PBEsol predicts that GeSiO4 (P-421m) (+2% biaxial strain in the (001) plane) has a length of lattice vector a of 4.391 Å, a lattice parameter c of 5.522 Å, a ρ_calc of 5.138 g/cm^3, a mean NN distance of 1.791 Å, a shortest O–X distance (X in the first shell) of 1.775 Å and a longest O–X distance (X = first-shell neighbor) of 1.939 Å.
PBE predicts that GeSiN2O (Cm) (+3% uniaxial strain along [010]) has a length of lattice vector a of 5.630 Å, a b-axis length of 9.476 Å, a lattice parameter c of 5.027 Å, a ρ_calc of 3.585 g/cm^3, a mean NN distance of 1.739 Å and a shortest Ge–X distance (X in the first shell) of 1.798 Å.
PBEsol gives strontium aluminum zirconium oxide (SrAl₂ZrO₆) (P4/mmm) (9 GPa) a length of lattice vector a of 3.632 Å, a lattice parameter c of 7.276 Å, a ρ_calc of 5.689 g/cm^3, a mean NN distance of 1.955 Å, a shortest Al–X distance (X in the first shell) of 1.805 Å and a longest Al–X distance (X = first-shell neighbor) of 1.833 Å.
rVV10 gives PdSeS (Pca21) (+0.75% biaxial strain in the (001) plane) a length of lattice vector a of 7.647 Å, a b-axis length of 5.897 Å, a lattice parameter c of 5.740 Å, a ρ_calc of 5.580 g/cm^3, a mean NN distance of 2.325 Å and a shortest Pd–X distance (X in the first shell) of 2.391 Å.